Computed values

| Crystal | Space group | Theory | Result |
|---|---|---|---|
| La3As2S | Immm | DFT-PBEsol | lowest zone-center optical phonon frequency (negative if imaginary) 90.91 cm^-1 |
| LaCa4Sr2 | #156 | DFT-PBEsol | lowest zone-center optical phonon frequency (negative if imaginary) 21.27 cm^-1 |
| Bi2ZnSc6 | #189 | DFT-PBEsol | lowest zone-center optical phonon frequency (negative if imaginary) 64.41 cm^-1 |
| InNi2Y | #166 | MACE-MPA-0 (machine-learned potential) | lowest zone-center optical phonon frequency (negative if imaginary) 85.54 cm^-1 |
| Ga3RhSc2 | #194 | DFT-PBEsol | lowest zone-center optical phonon frequency (negative if imaginary) 77.18 cm^-1 |
| GaCaI3 | #12 | DFT-PBEsol | lowest zone-center optical phonon frequency (negative if imaginary) 20.29 cm^-1; mean electronic dielectric constant ε∞ 4.878; orientationally averaged refractive index in the long-wavelength limit 2.209 |
| Fe3GaAl2 | P4/mmm | PET-OMat-S (machine-learned potential) | lowest zone-center optical phonon frequency (negative if imaginary) 145.2 cm^-1 |
| CuAuBa2 | #225 | PET-OMAD-S (machine-learned potential) | lowest zone-center optical phonon frequency (negative if imaginary) 54.71 cm^-1 |
| VP2S6 | R3 | rVV10 | lowest zone-center optical phonon frequency (negative if imaginary) -373.3 cm^-1 |
| Zn3Rh2IrZr3 | #189 | DFT-PBEsol | lowest zone-center optical phonon frequency (negative if imaginary) 84.79 cm^-1 |
| Sr6Zn5Al | Cmmm | DFT-PBEsol | lowest zone-center optical phonon frequency (negative if imaginary) 42.84 cm^-1 |
| Ni3Pt3Co | #160 | PET-OMat-S (machine-learned potential) | lowest zone-center optical phonon frequency (negative if imaginary) 42.64 cm^-1 |